r²SCAN+rVV10 predicts that monoclinic Ba2Mg4Mn2Rh3Pd4 (Cm) has a volumetric mass density of 6.60 g/cc, an energy relative to the most stable decomposition products of 60 meV atom⁻¹, a cohesive energy of 4.09 eV/atom and a density of states at the Fermi level of 0.46 per eV per atom.
r2SCAN predicts that monoclinic Cu6AgAu5(110) (C2/m) has a surface energy γ of 1.25 J m-2.
r2SCAN gives Li2NiGe (F-43m) a magnetic moment per atom of 0.00 μ_B/atom.
r2SCAN gives hexagonal ScCo2 (P63/mmc) (NM calculation) a bulk modulus K of 176 GPa.
HSE06 gives rhombohedral KSrCaNF2 (R3m) a computed Eg^dir of 2.84 eV and a computed electronic band gap Eg with SOC included of 2.71 eV.
r²SCAN0 predicts that monoclinic Lu5CdSc5SiO18 (Pc) has a computed Eg^dir of 6.10 eV, a volumetric mass density of 6.81 g/cc and an energy relative to the most stable decomposition products of 78 meV atom⁻¹.
r2SCAN gives trigonal La3GdNi4(0001) (P3m1) a surface energy γ of 0.46 J m-2.
HSE06 predicts that tetragonal Cs2BaZn4Ga4Sb8O32 (P-4) has a computed band-gap energy of 3.49 eV.
r²SCAN+rVV10 predicts that trigonal Zn2ScTe4 (P-3m1) has a volume of 29.4 Å^3/atom.
r²SCAN+rVV10 predicts that orthorhombic ScSnS2Br (Pnma) has a volumetric mass density of 4.07 g/cc, an energy relative to the most stable decomposition products of 2 meV atom⁻¹ and a cohesive energy of 4.53 eV/atom.
r2SCAN predicts that triclinic GdGa23B8N32(011) (P1) (remark: may be polar) has a surface energy γ of 1.92 J m-2.
r²SCAN+rVV10 gives interstitial Ag (Ag(i)) in tetragonal Tl2Mg5Te8 (I-4m2) a partial atomic volume of a single added Ag atom of 25.1 Å^3 and a change in the cell's net magnetic moment due to a single silver interstitial of 0.00 μ_B.
r2SCAN predicts that orthorhombic Ta3W2In (Cmcm) has a heat of formation of -0.02 eV/atom.
r2SCAN gives rhombohedral CaAu3Al7 (R-3c) a volume of 18.1 Å^3/atom.
HSE06 predicts that triclinic Bi12RhTa2ReO28 (P1) has a volume of 15.0 Å^3/atom.
PBEsol predicts that α-NaVO3 (C2/c) has a heat of formation of -2.33 eV/atom. Experiment gives NaVO3 (C2/c) a formation enthalpy of -1147 kJ/mol (monoclinic, 298 K).
r2SCAN predicts that monoclinic Hf4Zr8C8S5 (Pm) has a magnetic moment per atom of 0.00 μ_B/atom.
HSE06+D3 predicts that monoclinic Pb2MoO5 (Cc) has a magnetic moment per atom of 0.00 μ_B/atom.
r2SCAN gives CuVMo2N4 (P-6m2) a volumetric mass density of 7.46 g/cc, an energy relative to the most stable decomposition products of 17 meV atom⁻¹, a cohesive energy of 5.52 eV/atom and a density of states at the Fermi level of 0.18 per eV per atom.
r2SCAN gives La3Fe2Sb6 (Cmme) a site magnetic moment (max.) of 3.07 μ_B, a μ_0M_s of 0.00 T, an absolute spin polarisation at the Fermi level of 0.00 % and a lowest energy among non-FM spin configurations, referenced to FM of -18 meV per magnetic atom.
r2SCAN gives tetragonal Mg11Zn4VSe16 (I4/mmm) a magnetic moment per atom of 0.09 μ_B/atom.
r2SCAN gives tetragonal Li2Cu2HgZnSn2S8(101) (P-4) (remark: may be polar) a surface energy γ of 0.51 J m-2.
HSE06 gives Cs2ZnO2 (Ibam) a computed Eg^dir of 3.78 eV and a computed electronic band gap Eg with SOC included of 3.72 eV.
r2SCAN predicts that tetragonal PdInSn (P42/mmc) has a volumetric mass density of 8.48 g/cc, an energy relative to the most stable decomposition products of -15 meV atom⁻¹, a cohesive energy of 3.67 eV/atom and a density of states at the Fermi level of 0.32 per eV per atom.
HSE06 gives HfRuTe (F-43m) a computed Eg^dir of 0.75 eV and a computed electronic band gap Eg with SOC included of 0.74 eV.
r2SCAN predicts that trigonal Li2Al2Ta2O9 (P-3c1) has a bulk modulus K of 121 GPa.
r2SCAN predicts that rhombohedral Ba2InPaO6(11-20) (R-3) has a surface energy γ of 1.09 J m-2.
a calculation of effective masses (r²SCAN on HSE06's structure, without spin-orbit coupling) predicts that Li2GaBS4 (Pc) has an electron density-of-states effective mass of 0.77 m0, a valence-band DOS effective mass of 1.95 m0, an average effective mass of holes of 1.48 m0, a minimum energy separation to the next conduction band for states near the CBM of 0.22 eV, an effective electron mass mn* in the direction of lowest mass of 0.58 m0 and an electron effective mass in the heaviest direction of 0.99 m0.
r²SCAN+U predicts that tetragonal scheelite BiVO4 (I41/a) has a volumetric mass density of 7.05 g/cc and an energy relative to the most stable decomposition products of -57 meV atom⁻¹. In experiments on BiVO4 (pucherite, Pbcn), the density is 6.69 g/cm³.
r²SCAN+rVV10 predicts that MgHf2N2Se2 (R-3m) has a shear elastic modulus of 76 GPa and a modulus of elasticity in tension of 191 GPa.
HSE06+D3 gives rhombohedral PdMo13S26 (R3) a magnetic moment per atom of 0.00 μ_B/atom.
r2SCAN gives pyrite PtP2 a volumetric mass density of 9.10 g/cc, an energy relative to the most stable decomposition products of -352 meV atom⁻¹ and a cohesive energy of 4.94 eV/atom. In the lab, it shows a density of 9.25 g/cm³ (pyrite).